harmonic transition-state theory on RPBE//rev-vdW-DF2 gives the reaction Me-amd* + CH3CH2OH* → HMe-amd* + CH3CH2O* on Co(0001) (HMe-amd: N,N'-dimethylacetamidine, Me-amd: N,N'-dimethylacetamidinate) a base-10 logarithm of the per-site forward rate constant in s⁻¹ at 200 °C and unit coverages of 8.9, a base-10 logarithm of the per-site forward rate constant in s⁻¹ at 300 °C and unit coverages of 9.3, a base-10 logarithm of the per-site forward rate constant in s⁻¹ at 400 °C and unit coverages of 9.6 and a log10 of the backward rate constant in site⁻¹ s⁻¹ at 300 °C and unit coverages of 11.2.
harmonic transition-state theory on r²SCAN+rVV10//rev-vdW-DF2 gives the reaction Ru(Me-amd)2(CO)2* → Ru(Me-amd)(CO)2* + Me-amd* on Ru(10-15) precovered with 5.9 O per nm² (1.69 nm² cell, Me-amd: N,N'-dimethylacetamidinate) (remark: the same calculation in rev-vdW-DF2 missed its lab check on clean surfaces' barriers; the layer rearranges into a higher form than its reference, and a lower one may exist; the search may have missed a lower arrangement of the layer; may be too fast, as any rise to the separated fragments isn't counted) a log10 of the forward rate constant in s⁻¹ at 200 °C of 12.3, a log10 of the forward rate constant in s⁻¹ at 300 °C of 12.3, a log10 of the forward rate constant in s⁻¹ at 400 °C of 12.4 and a log10 of the reactive sticking coefficient at 300 °C, neglecting site blocking by the layer of 0.0.
harmonic transition-state theory on r²SCAN+rVV10//rev-vdW-DF2 gives the reaction Ir(MeCp)(cod)* → Ir(cyclo[CCH2CH2CHCHCH2CH2CH])(MeCp)* + H* on Ir(211) precovered with 7.7 NH per nm² (1.82 nm² cell, cod: 1,5-cyclooctadiene) (remark: the same calculation in rev-vdW-DF2 missed its lab check on clean surfaces' barriers; DFT didn't follow the whole path; may be too fast, as any rise to the separated fragments isn't counted) a log10 of the forward rate constant in s⁻¹ at 200 °C of 6.8, a log10 of the forward rate constant in s⁻¹ at 300 °C of 7.1 and a log10 of the forward rate constant in s⁻¹ at 400 °C of 7.4.
harmonic transition-state theory on optB88-vdW//rev-vdW-DF2 gives the reaction Pt(CH3)2(CO)2* + H* → Pt(CH3)(CO)2* + CH4* on Pt(111) (remark: the same calculation in rev-vdW-DF2 missed its lab check on barriers) a base-10 logarithm of the per-site forward rate constant in s⁻¹ at 200 °C and unit coverages of 4.4, a base-10 logarithm of the per-site forward rate constant in s⁻¹ at 300 °C and unit coverages of 6.0 and a base-10 logarithm of the per-site forward rate constant in s⁻¹ at 400 °C and unit coverages of 7.2.
harmonic transition-state theory on RPBE//rev-vdW-DF2 gives the reaction AlH2(hfac)* → AlH(hfac)* + H* on Cu(111) (hfac: hexafluoroacetylacetonate) (remark: a bond is so stretched that an adsorbate may be little more than its pieces; the saddle is mainly another motion than the bond's breaking) a log10 of the forward rate constant in s⁻¹ at 200 °C of 13.0, a log10 of the forward rate constant in s⁻¹ at 300 °C of 13.1 and a log10 of the forward rate constant in s⁻¹ at 400 °C of 13.1.
harmonic transition-state theory on r²SCAN+rVV10//rev-vdW-DF2 predicts that the reaction Ru(acac)3* → Ru(acac)2* + acac* on Al-terminated RuAl(100) precovered with 11.2 H per nm² (1.61 nm² cell, acac: acetylacetonate) (remark: the same calculation in rev-vdW-DF2 missed its lab check on clean surfaces' barriers; may be too fast, as any rise to the separated fragments isn't counted) has a log10 of the forward rate constant in s⁻¹ at 200 °C of 6.3, a log10 of the forward rate constant in s⁻¹ at 300 °C of 7.7 and a log10 of the forward rate constant in s⁻¹ at 400 °C of 8.6.
harmonic transition-state theory on optB88-vdW//rev-vdW-DF2 gives the reaction AlH3(N(CH3)3)* → AlH3* + N(CH3)3* on Al-terminated Al3Ti(110) precovered with 10.0 Cl per nm² (lateral cell area: 1.4 nm²) (remark: the same calculation in rev-vdW-DF2 missed its lab check on clean surfaces' barriers; the surface itself rearranges; an adsorbed state may be short-lived; it may split as it lands; the layer has a lower arrangement that the search missed; the barrier may be too high, as the path starts above the reactants' lowest state; the saddle has no imaginary mode on a rigid slab; the layer rearranges into a higher form than its reference, and a lower one may exist; may include a further rebuilding of the surface; may be too fast, as any rise to the separated fragments isn't counted) a log10 of the forward rate constant in s⁻¹ at 200 °C of -7.6, a log10 of the forward rate constant in s⁻¹ at 300 °C of -3.9 and a log10 of the forward rate constant in s⁻¹ at 400 °C of -1.2.
harmonic transition-state theory on rev-vdW-DF2 gives the surface reaction Hf(NH)Br4(ads) + H(ads) → Hf(NH)Br3(ads) + HBr(ads) on Hf/N-terminated HfN(100) (remark: this method missed its lab check on barriers; a much lower path may exist; the path's real top is probably higher; only an estimate, as no saddle converged; a reactant or product has no intact minimum) a base-10 logarithm of the per-site forward rate constant in s⁻¹ at 200 °C and unit coverages of -11.0, a base-10 logarithm of the per-site forward rate constant in s⁻¹ at 300 °C and unit coverages of -6.8 and a base-10 logarithm of the per-site forward rate constant in s⁻¹ at 400 °C and unit coverages of -3.8.
harmonic transition-state theory on r²SCAN+rVV10//rev-vdW-DF2 predicts that the reaction SiH2I2* → SiHI2* + H* on Si-terminated C54-TiSi2(111) precovered with 5.9 I per nm² (1.36 nm² cell) (remark: the same calculation in rev-vdW-DF2 missed its lab check on clean surfaces' barriers; the layer has a lower arrangement that the search missed; the surface itself rearranges; only an estimate, as no saddle converged) has a log10 of the forward rate constant in s⁻¹ at 200 °C of -1.8, a log10 of the forward rate constant in s⁻¹ at 300 °C of 0.6, a log10 of the forward rate constant in s⁻¹ at 400 °C of 2.3 and a log10 of the reactive sticking coefficient at 300 °C, neglecting site blocking by the layer of -12.2.
harmonic transition-state theory on r²SCAN+rVV10//rev-vdW-DF2 predicts that the reaction Al(CH3CH(CH2)CH3)(iPr-amd)* → Al(iPr-amd)* + CH3CH(CH2)CH3* on Al-terminated Ni2Al3(10-11) (iPr-amd: N,N'-diisopropylacetamidinate) (remark: the same calculation in rev-vdW-DF2 missed its lab check on barriers; a much lower path may exist) has a log10 of the forward rate constant in s⁻¹ at 200 °C of 0.9, a log10 of the forward rate constant in s⁻¹ at 300 °C of 3.4, a log10 of the forward rate constant in s⁻¹ at 400 °C of 5.2 and a log10 of the backward rate constant in site⁻¹ s⁻¹ at 300 °C and unit coverages of 5.7.
harmonic transition-state theory on r²SCAN+rVV10//rev-vdW-DF2 gives cyclo[CH(SiH3)CHCHCHCH](ads) → Cp(ads) + SiH3(ads) on Si-terminated ZrSi2(021), axes c < a < b (remark: the same calculation in rev-vdW-DF2 missed its lab check on barriers) a log10 of the forward rate constant in s⁻¹ at 200 °C of 2.1, a log10 of the forward rate constant in s⁻¹ at 300 °C of 4.0, a log10 of the forward rate constant in s⁻¹ at 400 °C of 5.2, a log10 of the backward rate constant in site⁻¹ s⁻¹ at 300 °C and unit coverages of -3.0 and a log10 of the fraction of gas-phase collisions with the surface that lead to reaction at 300 °C of -1.0.
harmonic transition-state theory on rev-vdW-DF2 predicts that WBr5* → WBr4* + Br* over Si-terminated tetragonal WSi2(112) in the presence of 3.2 N(CH3)2 per nm² (lateral cell area: 1.24 nm²) (remark: this method missed its lab check on clean surfaces' barriers; the barrier may be too high, as the path starts above the reactants' lowest state; the surface itself rearranges; the layer rearranges into a higher form than its reference, and a lower one may exist; may be too fast, as any rise to the separated fragments isn't counted) has a log10 of the forward rate constant in s⁻¹ at 200 °C of 6.4, a log10 of the forward rate constant in s⁻¹ at 300 °C of 7.5, a log10 of the forward rate constant in s⁻¹ at 400 °C of 8.3 and a log10 of the reactive sticking coefficient at 300 °C, neglecting site blocking by the layer of 0.0.
harmonic transition-state theory on rev-vdW-DF2 predicts that O3(ads) → O2(ads) + O(ads) on Rh(211) at an O precoverage of 7.5 nm⁻² (lateral cell area: 1.07 nm²) (remark: this method missed its lab check on clean surfaces' barriers; a stray imaginary mode, so a lower structure may lie near; an adsorbed state may be short-lived; it may split as it lands; the layer rearranges into a higher form than its reference, and a lower one may exist; no saddle, as the path falls straight to the products) has a log10 of the forward rate constant in s⁻¹ at 200 °C of 12.7, a log10 of the forward rate constant in s⁻¹ at 300 °C of 12.6 and a log10 of the forward rate constant in s⁻¹ at 400 °C of 12.6.
harmonic transition-state theory on optB88-vdW//rev-vdW-DF2 gives the reaction SiH3Cl* → SiH2Cl* + H* on Si-terminated tetragonal MoSi2(112) precovered with 3.6 (Cp) per nm² (1.65 nm² cell) (remark: the same calculation in rev-vdW-DF2 missed its lab check on clean surfaces' barriers; the layer rearranges into a higher form than its reference, and a lower one may exist; the search may have missed a lower arrangement of the layer) a log10 of the forward rate constant in s⁻¹ at 200 °C of 1.9, a log10 of the forward rate constant in s⁻¹ at 300 °C of 3.6, a log10 of the forward rate constant in s⁻¹ at 400 °C of 4.8, a log10 of the backward rate constant in site⁻¹ s⁻¹ at 300 °C and unit coverages of 5.1 and a log10 of the reactive sticking coefficient at 300 °C, neglecting site blocking by the layer of -8.8.
harmonic transition-state theory on r²SCAN+rVV10//rev-vdW-DF2 predicts that the reaction Co(iPr-dad)* → Co(CH3CH(CH3)NCHCNCH(CH3)CH3)* + H* on Co/Si-terminated CoSi2(110) (iPr-dad: 1,4-diisopropyl-1,4-diazabutadiene) (remark: the same calculation in rev-vdW-DF2 missed its lab check on barriers; the barrier may be too low, as DFT didn't follow the whole path; the barrier may be far too high, as the path may not begin at the reactant's lowest pose) has a log10 of the forward rate constant in s⁻¹ at 200 °C of 5.8, a log10 of the forward rate constant in s⁻¹ at 300 °C of 7.3, a log10 of the forward rate constant in s⁻¹ at 400 °C of 8.3 and a log10 of the backward rate constant in site⁻¹ s⁻¹ at 300 °C and unit coverages of 7.4.
harmonic transition-state theory on r²SCAN+rVV10//rev-vdW-DF2 predicts that the reaction AlH(CH3)2* → Al(CH3)2* + H* on Al-terminated θ-CuAl2(001) precovered with 2.2 Me-amd per nm² (1.83 nm² cell, Me-amd: N,N'-dimethylacetamidinate) (remark: the same calculation in rev-vdW-DF2 missed its lab check on clean surfaces' barriers; the layer has a lower arrangement that the search missed) has a log10 of the forward rate constant in s⁻¹ at 200 °C of 5.7, a log10 of the forward rate constant in s⁻¹ at 300 °C of 6.9, a log10 of the forward rate constant in s⁻¹ at 400 °C of 7.8, a log10 of the backward rate constant in site⁻¹ s⁻¹ at 300 °C and unit coverages of 11.2 and a log10 of the reactive sticking coefficient at 300 °C, neglecting site blocking by the layer of 0.0.
harmonic transition-state theory on r²SCAN+rVV10//rev-vdW-DF2 gives the reaction Cu(CF3C(O)CC(CF3)O)(hfac)* → Cu(hfac)* + CF3C(O)CC(CF3)O* on Al/Cu-terminated η2-CuAl(001) (axes b < c < a) (hfac: hexafluoroacetylacetonate) (remark: the same calculation in rev-vdW-DF2 missed its lab check on barriers; only an estimate, as no saddle converged) a log10 of the forward rate constant in s⁻¹ at 200 °C of 5.7, a log10 of the forward rate constant in s⁻¹ at 300 °C of 7.0, a log10 of the forward rate constant in s⁻¹ at 400 °C of 7.8 and a log10 of the backward rate constant in site⁻¹ s⁻¹ at 300 °C and unit coverages of 2.1.
harmonic transition-state theory on r²SCAN+rVV10//rev-vdW-DF2 predicts that H elimination from adsorbed AlH2(acac), giving adsorbed AlH(acac) and H, on Mo(110) (acac: acetylacetonate) (remark: the same calculation in rev-vdW-DF2 missed its lab check on barriers) has a log10 of the forward rate constant in s⁻¹ at 200 °C of 13.0, a log10 of the forward rate constant in s⁻¹ at 300 °C of 13.0, a log10 of the forward rate constant in s⁻¹ at 400 °C of 13.1, a log10 of the backward rate constant in site⁻¹ s⁻¹ at 300 °C and unit coverages of 9.5 and a log10 of the fraction of gas-phase collisions with the surface that lead to reaction at 300 °C of 0.0.
harmonic transition-state theory on rev-vdW-DF2 gives dissociation of adsorbed SiH2I into SiH2* and I* on Si-terminated Mo5Si3(110) (remark: this method missed its lab check on barriers) a log10 of the forward rate constant in s⁻¹ at 200 °C of 8.2, a log10 of the forward rate constant in s⁻¹ at 300 °C of 9.0, a log10 of the forward rate constant in s⁻¹ at 400 °C of 9.5 and a log10 of the backward rate constant in site⁻¹ s⁻¹ at 300 °C and unit coverages of 4.5.
harmonic transition-state theory on RPBE//rev-vdW-DF2 predicts that the reaction TiCpCl3* → TiCpCl2* + Cl* on Al-terminated γ-TiAl(110) precovered with 7.3 CH3 per nm² (lateral cell area: 1.37 nm²) (remark: the surface itself rearranges; may include the slab's own magnetism; the layer rearranges into a lower form than its reference; counts from the reactant's rearranged layer; may be too fast, as any rise to the separated fragments isn't counted; the reactant is unbound in this method, so this means little) has a log10 of the forward rate constant in s⁻¹ at 200 °C of -5.6, a log10 of the forward rate constant in s⁻¹ at 300 °C of -2.6 and a log10 of the forward rate constant in s⁻¹ at 400 °C of -0.4.
harmonic transition-state theory on r²SCAN+rVV10//rev-vdW-DF2 predicts that the reaction Ir(CH3C(O)CHC(CH2)O)(acac)* → Ir(acac)* + CH3C(O)CHC(CH2)O* on Al/Ir-terminated IrAl(110) (acac: acetylacetonate) (remark: the same calculation in rev-vdW-DF2 missed its lab check on barriers) has a log10 of the forward rate constant in s⁻¹ at 200 °C of 5.6, a log10 of the forward rate constant in s⁻¹ at 300 °C of 7.1, a log10 of the forward rate constant in s⁻¹ at 400 °C of 8.1 and a log10 of the backward rate constant in site⁻¹ s⁻¹ at 300 °C and unit coverages of 5.3.
harmonic transition-state theory on r²SCAN+rVV10//rev-vdW-DF2 gives *SiH3SiH decomposition to *SiH3 + *SiH over the Ni/Si-terminated (010) facet of NiSi (lattice constants b < a < c) (remark: the same calculation in rev-vdW-DF2 missed its lab check on barriers; the saddle has no imaginary mode on a rigid slab; the saddle is mainly another motion than the bond's breaking) a log10 of the forward rate constant in s⁻¹ at 200 °C of 7.1, a log10 of the forward rate constant in s⁻¹ at 300 °C of 8.1 and a log10 of the forward rate constant in s⁻¹ at 400 °C of 8.9.
harmonic transition-state theory on RPBE//rev-vdW-DF2 predicts that the elementary step Ti(HBr)NBr* → TiNBr* + HBr* on TiN(100) with mixed N/Ti termination (remark: freeing the products takes more than this barrier; a reactant or product has no intact minimum) has a log10 of the forward rate constant in s⁻¹ at 200 °C of 10.4, a log10 of the forward rate constant in s⁻¹ at 300 °C of 10.9 and a log10 of the forward rate constant in s⁻¹ at 400 °C of 11.2.
harmonic transition-state theory on optB88-vdW//rev-vdW-DF2 gives the decomposition of Al(CH3)3Br* to Al(CH3)3* + Br* over aluminum-terminated Al3Ta(110) with preadsorbed carbon (8.6 atoms/nm²) (lateral cell area: 1.4 nm²) (remark: the same calculation in rev-vdW-DF2 missed its lab check on clean surfaces' barriers; the surface itself rearranges; the layer rearranges into a lower form than its reference; the layer has a lower arrangement that the search missed; counts from the reactant's rearranged layer; may include a further rebuilding of the surface) a log10 of the forward rate constant in s⁻¹ at 200 °C of 7.3, a log10 of the forward rate constant in s⁻¹ at 300 °C of 8.4 and a log10 of the forward rate constant in s⁻¹ at 400 °C of 9.2.
harmonic transition-state theory on r²SCAN+rVV10//rev-vdW-DF2 gives the reaction Al(CH3)2Cl* → Al(CH3)Cl* + CH3* on Al/Rh-terminated RhAl(110) precovered with 3.0 PF3 per nm² (1.01 nm² cell) (remark: the same calculation in rev-vdW-DF2 missed its lab check on clean surfaces' barriers; may be too fast, as any rise to the separated fragments isn't counted) a log10 of the forward rate constant in s⁻¹ at 200 °C of 12.7, a log10 of the forward rate constant in s⁻¹ at 300 °C of 12.7, a log10 of the forward rate constant in s⁻¹ at 400 °C of 12.7 and a log10 of the reactive sticking coefficient at 300 °C, neglecting site blocking by the layer of 0.0.
harmonic transition-state theory on rev-vdW-DF2 gives the reaction Al(CH3CH(CH2)CH3)3* → Al(CH3CH(CH2)CH3)2* + CH3CH(CH2)CH3* on Al/Ni-terminated NiAl(110) precovered with 3.0 (EtCp) per nm² (lateral cell area: 1.64 nm²) (remark: this method missed its lab check on clean surfaces' barriers; only an estimate, as no saddle converged; may be too fast, as any rise to the separated fragments isn't counted) a log10 of the forward rate constant in s⁻¹ at 200 °C of -18.9, a log10 of the forward rate constant in s⁻¹ at 300 °C of -13.7, a log10 of the forward rate constant in s⁻¹ at 400 °C of -10.0 and a log10 of the reactive sticking coefficient at 300 °C, neglecting site blocking by the layer of -25.1.
harmonic transition-state theory on RPBE//rev-vdW-DF2 gives the reaction Pt(CH3)3(Cp)* → Pt(CH2)(CH3)2(Cp)* + H* on Si-terminated PtSi(011) (axes b < a < c) precovered with 3.8 CH3 per nm² (lateral cell area: 1.58 nm²) (remark: may be too fast, as any rise to the separated fragments isn't counted; the reactant is unbound in this method, so this means little) a log10 of the forward rate constant in s⁻¹ at 200 °C of -2.7, a log10 of the forward rate constant in s⁻¹ at 300 °C of 0.3 and a log10 of the forward rate constant in s⁻¹ at 400 °C of 2.4.
harmonic transition-state theory on rev-vdW-DF2 gives *Mo(NH3)Cl5 → *Mo(HCl)(NH2)Cl4 on β-Mo2N(001) (Mo/N termination) (remark: this method missed its lab check on barriers; only an estimate, as no saddle converged) a log10 of the forward rate constant in s⁻¹ at 200 °C of -0.6, a log10 of the forward rate constant in s⁻¹ at 300 °C of 1.9, a log10 of the forward rate constant in s⁻¹ at 400 °C of 3.6 and a 300 °C reverse rate constant, log10(k/s⁻¹) of 13.1.
harmonic transition-state theory on optB88-vdW//rev-vdW-DF2 predicts that transfer of a N(CH3)2 ligand from adsorbed Al(N(CH3)2)2(EtCp) to the Al/Co-terminated CoAl(110) surface, leaving Al(N(CH3)2)(EtCp)* (remark: the same calculation in rev-vdW-DF2 missed its lab check on barriers; an adsorbate's ring lies on the surface, and has nearly left its metal) has a log10 of the forward rate constant in s⁻¹ at 200 °C of 2.0, a log10 of the forward rate constant in s⁻¹ at 300 °C of 3.8, a log10 of the forward rate constant in s⁻¹ at 400 °C of 5.1 and a log10 of the backward rate constant in site⁻¹ s⁻¹ at 300 °C and unit coverages of 3.3.
harmonic transition-state theory on r²SCAN+rVV10//rev-vdW-DF2 gives cleavage of AlClI2* into AlClI* + I* on a D0₂₃ ZrAl3(110) slab terminated by Al (remark: the same calculation in rev-vdW-DF2 missed its lab check on barriers; the saddle is mainly another motion than the bond's breaking) a log10 of the forward rate constant in s⁻¹ at 200 °C of 11.8, a log10 of the forward rate constant in s⁻¹ at 300 °C of 11.9, a log10 of the forward rate constant in s⁻¹ at 400 °C of 12.0, a log10 of the backward rate constant in site⁻¹ s⁻¹ at 300 °C and unit coverages of 10.3 and a log10 of the fraction of gas-phase collisions with the surface that lead to reaction at 300 °C of 0.0.
harmonic transition-state theory on rev-vdW-DF2 gives the dissociation of adsorbed CH3OH to adsorbed CH3O and H on Sc/Si-terminated ScSi(010) (unit cell with c < a < b) (remark: this method missed its lab check on barriers) a log10 of the forward rate constant in s⁻¹ at 200 °C of 9.9, a log10 of the forward rate constant in s⁻¹ at 300 °C of 10.3, a log10 of the forward rate constant in s⁻¹ at 400 °C of 10.6, a log10 of the backward rate constant in site⁻¹ s⁻¹ at 300 °C and unit coverages of -2.0 and a log10 of the fraction of gas-phase collisions with the surface that lead to reaction at 300 °C of 0.0.
harmonic transition-state theory on r²SCAN+rVV10//rev-vdW-DF2 gives the reaction Si3H8* → SiH3SiH2SiH2* + H* on Co/Si-terminated CoSi(100) precovered with 1.9 (Cp) per nm² (lateral cell area: 1.56 nm²) (remark: the same calculation in rev-vdW-DF2 missed its lab check on clean surfaces' barriers; an adsorbate has partly split; an adsorbed state may be short-lived; it may split as it lands; the slab's lower magnetic state isn't used) a log10 of the forward rate constant in s⁻¹ at 200 °C of 9.8, a log10 of the forward rate constant in s⁻¹ at 300 °C of 10.4 and a log10 of the forward rate constant in s⁻¹ at 400 °C of 10.9.